Calculated properties

Formula; Case; Functional; Remark; A_iso(²⁵Mg) [MHz]; b(²⁵Mg) = (A∥ − a)/2 [MHz]
rock-salt MgO; Sc_Mg–V_Mg, charge +2, spin 3/2, about C2v symmetry, nucleus: Mg with 6 O at 2.01 to 2.24 Å, 2.24 Å from the atom with the most spin, mean of 2 alike; DD-PBE0 on HSE06 geometries; the isotropic part lacks core polarization; 1.74; -0.30